{"compound": "c-Si", "system": "Cᵢ-Bi_Si, μ_tot(q = 0) = 1 μB, μ_tot(q = -1) = 0 μB", "method": "DD-r²SCAN", "remark": "such values missed their lab check", "Eem^vert (e⁻ capture, initial q = 0) [eV]": 0.26, "vertical optical transition energy for electron ionization at q = -1 [eV]": 0.45, "vertical luminescence energy for valence-band hole capture, initial defect charge -1 [eV]": 0.70, "vertical photoionisation energy for hole release from charge state 0 [eV]": 0.89}
{"compound": "C", "space_group": "Fd3̄m, cubic", "system": "Hᵢ-Mg_C, μ_tot(q = +1) = 2 μB, μ_tot(q = 0) = 1 μB", "method": "HISS", "remark": "such values missed their lab check", "Eem^vert (e⁻ capture, initial q = +1) [eV]": 4.37, "vertical optical transition energy for electron ionization at q = 0 [eV]": 4.82, "vertical luminescence energy for valence-band hole capture, initial defect charge 0 [eV]": 1.20, "vertical photoionisation energy for hole release from charge state +1 [eV]": 1.65}
{"compound": "zinc blende CdTe", "space_group": "F4̄3m, cubic", "system": "Cu_Cd, μ_tot(q = 0) = 1 μB, μ_tot(q = -1) = 0 μB", "method": "r²SCAN", "remark": "such energies were too low in their lab check", "Eem^vert (e⁻ capture, initial q = 0) [eV]": 0.86, "vertical optical transition energy for electron ionization at q = -1 [eV]": 1.02, "vertical luminescence energy for valence-band hole capture, initial defect charge -1 [eV]": 0.15, "vertical photoionisation energy for hole release from charge state 0 [eV]": 0.31}
{"compound": "monoclinic HfO₂", "space_group": "P2₁/c, monoclinic", "system": "Hᵢ-Vac_O, oxygen site having 4 hafnium neighbours, mean distance 2.20 Å, excess of spin-up over spin-down worth 0 μB at charge -1 and 1 μB at charge -2", "method": "r²SCAN", "remark": "the host also self-traps holes; such energies were too low in their lab check", "vertical luminescence energy for valence-band hole capture, initial defect charge -2 [eV]": 3.87}
{"compound": "α-Al₂O₃", "system": "C_O, spin magnetic moments of 1 and 0 μB in charge states +5 and +4, respectively, metastable in charge state +4", "method": "r²SCAN", "remark": "it has rearranged away from the named sites; one charge is never the lowest (negative U); the same atoms are lower as another defect; an unsure charge correction; one charge would lose its carrier to a band; such energies were too low in their lab check", "Eem^vert (e⁻ capture, initial q = +5) [eV]": 5.07, "vertical photoionisation energy for hole release from charge state +5 [eV]": 2.08}
{"compound": "bixbyite In2O3", "space_group": "Ia-3", "system": "C on O's site, net spin 1 μB at charge +3 and 0 μB at charge +2", "method": "HISS", "remark": "it has rearranged away from the named sites; a lower state was found; one charge is never the lowest (negative U); the host also self-traps holes; such values missed their lab check", "vertical luminescence energy for valence-band hole capture, initial defect charge +2 [eV]": 0.95, "vertical photoionisation energy for hole release from charge state +3 [eV]": 3.19}
{"compound": "HfZrO4", "space_group": "Pc", "system": "C on O's site next to interstitial H, on the O site with 2 Hf + 1 Zr neighbours at a mean 2.11 Å, net spin 1 μB at charge +2 and 0 μB at charge +1, in a metastable form at charge +1", "method": "r²SCAN", "remark": "it has rearranged away from the named sites; one charge is never the lowest (negative U); the host also self-traps holes; such energies were too low in their lab check", "vertical luminescence energy for valence-band hole capture, initial defect charge +1 [eV]": 0.61, "vertical photoionisation energy for hole release from charge state +2 [eV]": 2.67}
{"compound": "wurtzite AlN", "space_group": "P63mc", "system": "O on N's site next to interstitial H, net spin 1 μB at charge +1 and 0 μB at charge 0", "method": "DD-r²SCAN", "remark": "one charge is never the lowest (negative U); such values missed their lab check", "Eem^vert (e⁻ capture, initial q = +1) [eV]": 3.00, "vertical optical transition energy for electron ionization at q = 0 [eV]": 6.00, "vertical luminescence energy for valence-band hole capture, initial defect charge 0 [eV]": 0.65, "vertical photoionisation energy for hole release from charge state +1 [eV]": 3.65}
{"compound": "wurtzite GaN", "space_group": "P6₃mc, hexagonal", "system": "Vac_Ga-Al_Ga, μ_tot(q = 0) = 3 μB, μ_tot(q = -1) = 2 μB", "method": "HISS", "remark": "the spin is unsure; such values missed their lab check", "Eem^vert (e⁻ capture, initial q = 0) [eV]": 1.52, "vertical optical transition energy for electron ionization at q = -1 [eV]": 2.93, "vertical luminescence energy for valence-band hole capture, initial defect charge -1 [eV]": 1.13, "vertical photoionisation energy for hole release from charge state 0 [eV]": 2.54}
{"compound": "baddeleyite (ZrO₂)", "system": "Cᵢ, spin magnetic moments of 1 and 0 μB in charge states +3 and +2, respectively, metastable in charge state +2", "method": "HSE", "remark": "one charge is never the lowest (negative U); such energies were too low in their lab check", "Eem^vert (e⁻ capture, initial q = +3) [eV]": 0.99, "vertical optical transition energy for electron ionization at q = +2 [eV]": 4.53}
{"compound": "β-Si₃N₄", "space_group": "P6₃/m, hexagonal", "system": "Si_N-B_Si, 3-fold Si-coordinated N site, mean distance 1.73 Å, total magnetic moment 1 μB for q = -1 and 0 μB for q = -2, metastable configuration for q = -2", "method": "HISS", "remark": "one charge is never the lowest (negative U); the same atoms are lower as another defect; such values missed their lab check", "Eem^vert (e⁻ capture, initial q = -1) [eV]": 0.21, "vertical optical transition energy for electron ionization at q = -2 [eV]": 1.70, "vertical luminescence energy for valence-band hole capture, initial defect charge -2 [eV]": 4.92, "vertical photoionisation energy for hole release from charge state -1 [eV]": 6.41}
{"compound": "Si₂N₂O", "space_group": "Cmc2₁, orthorhombic", "system": "N_O, μ_tot(q = 0) = 1 μB, μ_tot(q = -1) = 0 μB", "method": "r²SCAN", "remark": "such energies were too low in their lab check", "Eem^vert (e⁻ capture, initial q = 0) [eV]": 3.09, "vertical optical transition energy for electron ionization at q = -1 [eV]": 5.06, "vertical luminescence energy for valence-band hole capture, initial defect charge -1 [eV]": 0.57, "vertical photoionisation energy for hole release from charge state 0 [eV]": 2.54}